First-principles data

| compound | space group | system | theory | remark | 0–0 transition energy for hole capture starting from charge state -1 [eV] | lattice relaxation energy for hole capture by the -1 charge state [eV] | luminescence peak if a centre of charge -1 captures a hole radiatively [eV] | photoluminescence linewidth at room temperature for recombination of a valence-band hole with the defect in charge state -1 [eV] |
|---|---|---|---|---|---|---|---|---|
| GaPSeS3 | P1 | interstitial H | r2SCAN with HSE06 band edges | further charges may be stable | 1.74 | 0.83 | 0.91 | 0.53 |